Within GGA-PBEsol, trigonal CaZn5S4Se2 (space group P3m1) is found to have an average electron effective mass of 0.17 m_e.